Within vdW-DF-cx, Heusler Co2MoGe is found to have a magnetic moment of 0.46 μ_B/atom.